Simulation summary

At the r²SCAN+rVV10 level, a (111)-oriented surface of Li2P2Se6 (space group No. 12) (remark: perhaps lowered by a distortion) shows a surface energy σ of 0.21 J m⁻².
According to DFT (r2SCAN), a (110)-oriented surface of yttrium thorium silicide (YThSi2) (space group No. 11) has a surface energy σ of 1.21 J m⁻².
At the r²SCAN+rVV10 level, a (112)-oriented surface of Be2GeTe4 (space group No. 82) shows a surface energy σ of 0.47 J m⁻².
At the DFT (r2SCAN) level, the (11-20) surface of WO3 (space group P63) shows a surface energy σ of 0.56 J m⁻².
At the DFT (r2SCAN) level, a (100)-oriented surface of beryllium tin phosphide (BeSnP2) (space group No. 122) shows a surface energy σ of 0.99 J m⁻².
According to DFT (LDA), a (031)-oriented surface of zinc sulfide (Zn24S23) (space group No. 6) (remark: may be polar) has a surface energy σ of 0.76 J m⁻².
At the r²SCAN+U+rVV10 level, a (100)-oriented surface of AlMn2BiPbO8 (space group No. 8) shows a surface energy σ of 0.35 J m⁻².
At the DFT (r2SCAN) level, a (001)-oriented surface of Ca-Th-Bi compound CaThBi2 (space group No. 123) shows a surface energy σ of 0.56 J m⁻².
At the r²SCAN+rVV10 level, a (001)-oriented surface of lead bismuth oxide (PbBi2O4) (space group No. 12) shows a surface energy σ of 0.22 J m⁻².
At the DFT (r2SCAN) level, a (011)-oriented surface of RhPd2SbTe2 (space group No. 62) shows a surface energy σ of 0.57 J m⁻².
At the DFT (r2SCAN) level, the (100) surface of Cr23C6-type Fe23B6 (space group Fm-3m) shows a surface energy σ of 2.71 J m⁻².
According to DFT (r2SCAN), a (100)-oriented surface of Zr-Zn-Al compound ZrZnAl2 (space group No. 123) has a surface energy σ of 1.81 J m⁻².
According to DFT (r2SCAN), a (221)-oriented surface of titanium technetium silicide (Ti2TcSi2) (space group No. 127) has a surface energy σ of 2.15 J m⁻².
According to r²SCAN+rVV10, a (111)-oriented surface of Ta-Pt-In-Ga compound Ta4Pt4In3Ga (space group No. 215) (remark: may be polar) has a surface energy σ of 2.17 J m⁻².
According to DFT (r2SCAN), the (10-13) surface of BaCuGa (space group P63/mmc) has a surface energy σ of 0.57 J m⁻².
According to DFT (r2SCAN), a (011)-oriented surface of La-Ni-Zn compound La2Ni2Zn (space group No. 71) (spin-unpolarized) has a surface energy σ of 0.82 J m⁻².
According to r²SCAN+rVV10, a (10-17)-oriented surface of thallium scandium oxide (TlScO2) (space group No. 166) (remark: perhaps lowered by a distortion) has a surface energy σ of 0.50 J m⁻².
At the DFT (r2SCAN) level, a (130)-oriented surface of AgCaAsO4 (space group No. 62) shows a surface energy σ of 0.64 J m⁻².
According to r²SCAN+rVV10, a (10-17)-oriented surface of sodium yttrium sulfide (space group No. 166) has a surface energy σ of 0.68 J m⁻².
At the DFT (r2SCAN) level, a (100)-oriented surface of barium digermanide (space group No. 62) shows a surface energy σ of 0.51 J m⁻².
According to DFT (r2SCAN), a (100)-oriented surface of ordered Mg0.75Hg0.25S (space group No. 215) has a surface energy σ of 0.68 J m⁻².
According to DFT (r2SCAN), a (104)-oriented surface of strontium copper germanide (SrCu2Ge2) (space group No. 139) has a surface energy σ of 0.95 J m⁻².
According to r²SCAN+rVV10, a (210)-oriented surface of NaSbSe2 (space group No. 227) has a surface energy σ of 0.34 J m⁻².
At the r²SCAN+rVV10 level, the (110) surface of Al5Sb3Te3 (space group I212121) shows a surface energy σ of 0.65 J m⁻².